Simulation summary

TaPbS2 (space group P63/mmc), Sb substituting for Pb, 1 in 8; GGA-PBEsol; lattice parameter a 3.321 Å; cell length c 17.73 Å; average nearest-neighbor distance at the 2-coordinate dopant site 2.840 Å; change in average atomic volume -0.599 %
In2Ga3As5 (space group R3m), (11-20) surface, 4.1 Å film; optB88-vdW; calculated electronic band gap 1.51 eV [experiment: Ga0.6In0.4As (alloy, F-43m): band gap 0.9 eV (polycrystal, direct, n-type, extrapolated to 0 K, optical absorption)]
BiGeInSe4, nanosheet; HSE06; electron affinity χ 4.85 eV
ordered ZrS1.5Te0.5 (space group P3m1), under +3% of biaxial strain in the (0001) plane (on the ordered crystal's own axes); LDA; near-Fermi-level density of states (DOS, window half-width ≈ 0.4 eV) 0.525 states/eV per atom
Fe, (001) film, about 8 Å thick, with Ni for the outermost Fe; GGA-PBE (remark: doubtful: the cells may be in different spin or electronic states, so their differences needn't come from the stated change); work function Φ 4.59 eV
Zn6Se3TeS2 (space group P2); r²SCAN; cell volume per atom 20.5 Å^3/atom
ordered TiGa0.5Al0.5 (space group Pmmm), (110)-oriented surface, 6.9 Å film; GGA-PBE; specific surface energy 1.61 J/m2
cubic calcium zirconate (space group Pm-3m), Nb atom occupying a Zr lattice site, 25% Nb; HSE06 (remark: doubtful); total spin moment ms of the cell 0.250 Bohr magnetons; maximum local spin moment 0.159 Bohr magnetons
HfSeTe (space group P3m1), Sb substituting for Se, 1 in 9; PBE+D3(BJ); substitutional energy 2.11 eV
SnSiO4 (space group Cmmm), neutral Sn vacancy, under -1.5% of biaxial strain in the (010) plane ({110} on the underlying tetragonal axes), 24-atom cell; GGA-PBEsol; calculated widest band gap in the vicinity of the Fermi level 2.154 eV; calculated energy separation between the highest filled and lowest empty states 0.000 eV
Bi2In2Ni3 (space group C2/m); GGA-PBE; formation energy from the elements -0.05 eV atom⁻¹
ZrSnSe4 (space group P2/m); PBE+D3(BJ); cell volume per atom 25.2 Å^3/atom
Co2Fe3Ni (space group P4/mmm); LAK; near-Fermi-level density of states (DOS, window half-width ≈ 0.4 eV) 0.694 states/eV per atom; spin polarisation near the Fermi level -63.53 %; maximum local spin moment 3.088 Bohr magnetons
BiNbO6Sn2 (space group R3); LDA; average electron effective mass 1.18 m_e
ordered MgS0.75Te0.25 (space group Pm), Sb atom occupying a Te lattice site (site 2 of 2), 1 in 4; r²SCAN (remark: doubtful); total spin moment ms of the cell 0.333 Bohr magnetons; maximum local spin moment 0.097 Bohr magnetons
rutile (titanium dioxide), (110)-oriented surface, 13.0 Å film; GGA-PBEsol; electron affinity χ 5.35 eV [experiment: TiO2 (rutile, P42/mnm): electron affinity 4 eV (single crystal, derived from Au barrier height, assuming effective mass 9 m0, Au Schottky barrier)]
BN (boron nitride) (space group P-6m2); rVV10; formation energy from the elements -1.34 eV atom⁻¹ [experiment: BN (c-BN (cubic)): formation enthalpy -266.8 kJ/mol (298 K, fluorine bomb calorimetry)]
SnO2 (tin dioxide) (space group P4_2/nmc), neutral F interstitial, 24-atom cell, Sn-rich; SevenNet-0 (machine-learned potential); formation energy 0.42 eV
TiS (titanium monosulfide) (space group P-6m2), (11-20)-oriented surface, 11.4 Å film; SevenNet-0 (machine-learned potential); specific surface energy 1.04 J/m2
B2 RhY (space group Pm-3m), (110)-oriented surface, 9.6 Å film; rev-vdW-DF2; calculated electronic band gap 0.00 eV
TiSb2 (titanium diantimonide) (space group I4/mcm), Mo atom occupying a Ti lattice site, 1 in 8; PET-OMat-S (machine-learned potential); substitutional energy 1.38 eV
HfSn2 (space group P6222), (0001) surface, 10.1 Å film; GGA-PBE (remark: doubtful); near-Fermi-level density of states (DOS, window half-width ≈ 0.2 eV) 0.559 states/eV per atom
ZrHfO4 (space group Cmmm); GGA-PBEsol; cell volume per atom 12.5 Å^3/atom
rutile ruthenium(IV) oxide, Bi atom occupying a Ru lattice site, 12.5% Bi; r²SCAN; lattice parameter a 4.554 Å; cell length c 3.162 Å; average nearest-neighbor distance at the 6-coordinate dopant site 2.154 Å; change in average atomic volume 4.823 %
Cd3HgMgSe5 (space group Cm); GGA-PBEsol; average electron effective mass 0.05 m_e
BaSnS2 (space group P21/c); PET-OMat-S (machine-learned potential); formation energy from the elements -1.31 eV atom⁻¹
chlorargyrite (silver chloride), (001)-oriented surface, 11.2 Å film; r²SCAN; electron affinity χ 4.20 eV [experiment: AgCl (Fm-3m): electron affinity 3 eV]
NbSiC2 (space group R3m), (11-20) surface, 9.6 Å film; GGA-PBEsol; average nearest-neighbor distance 1.906 Å; slab thickness d between the centres of the outermost atoms 8.126 Å; shortest interatomic distance 1.810 Å
CoIn2Mn (space group P4/mmm); revPBE; net spin moment 1.01 μB per atom
BeHg2Zn (space group P2_1), (001)-oriented surface, 12.6 Å film; GGA-PBEsol; average nearest-neighbor distance 2.390 Å; slab thickness d between the centres of the outermost atoms 12.12 Å; shortest interatomic distance 2.321 Å
CdPb3Sn2Te6 (space group Cmmm); WC; calculated electronic band gap 0.00 eV
Cu3Ni2 (space group C2/m), (100)-oriented surface, 3.6 Å film; r²SCAN+rVV10; work function Φ 4.73 eV